Simulation summary

With DFT-PBEsol, we obtain for CuNiCo4 (space group F-43m, no. 216) a C44 of 90.99 GPa, a maximum atom-resolved spin moment of 1.749 μB, an isotropic Poisson ratio (VRH) of 0.332, a longitudinal sound speed in the polycrystalline material of 5.827 km/s, a polycrystalline transverse sound velocity of 2.923 km/s and a θ_D from elastic constants of 435.8 K.
Calculations on LaYRu2Si2 (space group P4mm, no. 99) with PET-OMat-S (machine-learned potential) yield a lowest Γ-point phonon frequency excluding acoustic modes (imaginary reported as negative) of 99.82 cm^-1.
With DFT (r2SCAN), we obtain for NaMoGa2F6 (space group Fm-3m) a lowest Γ-point phonon frequency excluding acoustic modes (imaginary reported as negative) of -97.59 cm^-1.
Calculations on anti-Ruddlesden-Popper Sr4Sb2O (space group I4/mmm, no. 139) with MACE-MPA-0 (machine-learned potential) yield a C44 of 22.06 GPa, an isotropic Poisson ratio (VRH) of 0.234, a longitudinal sound speed in the polycrystalline material of 4.049 km/s, a polycrystalline transverse sound velocity of 2.386 km/s and a θ_D from elastic constants of 250.7 K.
With PET-MAD-S 1.6 (machine-learned potential), we obtain for CdZnSnSe4 (space group I-4, no. 82) (remark: without LO-TO splitting) a top zone-centre optical mode of 236 cm^-1.
With hybrid DFT (HSE06), we obtain for SnHg3S4 (space group P-43m, no. 215) a calculated band-gap energy of 1.0 eV.
Calculations on SrIn5Pd2 (space group Immm, no. 71) with SevenNet-0 (machine-learned potential) yield a heat of formation of -0.5 eV/atom.
Calculations on ordered GaSbTe2.5Se0.5 (space group Cm, no. 8) with B3PW91 yield a calculated band-gap energy of 1.4 eV.
Calculations on Co2Zn2Ge (space group P-3m1) with DFT (r2SCAN) yield a DOS near E_F (about ±0.2 eV) of 0.571 states/eV per atom.
With DFT (LDA), we obtain for GeZr2S3Se3 (space group P3m1, no. 156) ((10-10)-plane biaxial strain: -0.75%) an average volume per atom of 21 Å3/atom.
With DFT (r2SCAN), we obtain for KVBr5Cl (space group Imm2, no. 44) (remark: doubtful: the cell and its end members may not have kept one structure) a formation energy referenced to the F-43m phases of KVCl6 and KVBr6 of -5.137 meV per atom.
With r²SCAN+rVV10+SOC, we obtain for Ti6HfSiC4 (space group P-6m2, no. 187) (in the Ti6AlSiC4 lattice) a DOS near E_F (about ±0.4 eV) of 0.402 states/eV per atom.
With DFT (r2SCAN), we obtain for zirconium monogermanide (space group Cmcm, no. 63) (remark: doubtful) an average band velocity magnitude at E_F of 4.215 10⁵ m/s.
With DFT-PBEsol, we obtain for ordered In0.25Ga0.25Al0.5N (space group Amm2, no. 38) a calculated lowest direct band-gap energy E_dir of 1.621 eV.
With PBEsol+DMFT, we obtain for CdNiC2O6 (space group R-3, no. 148) ((0001)-plane biaxial strain: +1%) a calculated band-gap energy of 5.1 eV.
Calculations on Ni3S (space group Cmcm, no. 63) ((001)-plane biaxial strain: +1.5%) with r²SCAN+rVV10 yield a DOS near E_F (about ±0.2 eV) of 0.880 states/eV per atom, a strain energy of 3.351 meV per atom and an avg. in-plane stress (+ = tension) of 2.981 GPa.
Calculations on W2AgRh (space group Pmm2, no. 25) with DFT-PBEsol yield a room-temperature resistivity of 25 μΩ cm.
With DFT (r2SCAN), we obtain for ordered ThSi0.75Ge0.25Se (space group C2/m, no. 12) (remark: doubtful: the cell and its end members may not have kept one structure) a formation energy referenced to the I4/mmm phases of ThSiSe and ThGeSe of 1.417 meV per atom.
Calculations on InSnF5 (space group Immm) with r²SCAN+SOC (remark: doubtful) yield a hole effective mass m_h* harmonically averaged over directions of 1.936 mₑ.
Calculations on SnGeSiO6 (space group P312) with optB88-vdW (remark: doubtful) yield a hole effective mass m_h* harmonically averaged over directions of 3.218 mₑ.
With DFT-PBEsol, we obtain for TaWMo2 (space group Cmmm) a room-temperature resistivity of 4 μΩ cm.
With TPSS, we obtain for MgNbZn2 (space group Fm-3m, no. 225) a DOS near E_F (about ±0.2 eV) of 0.963 states/eV per atom and an average band velocity magnitude at E_F of 2.872 10⁵ m/s.
Calculations on Nb6InSn (space group Pm-3) (-2% uniaxial strain along [001]) with DFT (r2SCAN) yield a DOS near E_F (about ±0.2 eV) of 1.332 states/eV per atom and a uniaxial tensile stress (negative in compression) of -3.198 GPa.
Calculations on Zr2CTe (space group P63/mmc) with PET-MAD-S 1.6 (machine-learned potential) yield an isotropic shear modulus μ (Hill approximation) of 89.49 GPa, a Young's modulus E in the Hill approximation of 218.2 GPa, a C11 of 237.6 GPa, a C12 of 65.32 GPa, a C13 of 79.91 GPa and a C33 of 241.9 GPa.
With DFT (r2SCAN), we obtain for LiMgTlF4 (space group I4mm, no. 107) a static k value of 16.
With HSEsol, we obtain for Ca2Co2O5 (space group Ima2, no. 46) (remark: not the ground state) a maximum atom-resolved spin moment of 2.953 μB.
Calculations on V2Ir3Mg (space group P4/mmm, no. 123) with SevenNet-l3i5 (machine-learned potential) yield a C44 of 106.6 GPa, an isotropic Poisson ratio (VRH) of 0.331, a longitudinal sound speed in the polycrystalline material of 4.827 km/s, a polycrystalline transverse sound velocity of 2.425 km/s and a θ_D from elastic constants of 331.1 K.
With DFT-PBEsol, we obtain for Nb2Pt3 (space group I4/mmm, no. 139) (in the Hf2Pt3 lattice) an avg. NN distance r_NN of 2.763 Å and an average Nb-site bond length (14 nearest neighbors) of 3.028 Å.
With BEEF-vdW, we obtain for Ca3PdAs4 (space group Immm, no. 71) a calculated band-gap energy of 0.0 eV.
Calculations on HfMoSi4C6 (space group Pmm2) with DFT-PBEsol (remark: without LO-TO splitting) yield a top zone-centre optical mode of 851 cm^-1.
With TM, we obtain for Al2NP (space group Cm, no. 8) (-2% [100] uniaxial strain) a calculated lowest direct band-gap energy E_dir of 0.236 eV.
With DFT (r2SCAN), we obtain for Zr3Hf2AlC2 (space group P3m1, no. 156) a DOS near E_F (about ±0.2 eV) of 0.383 states/eV per atom.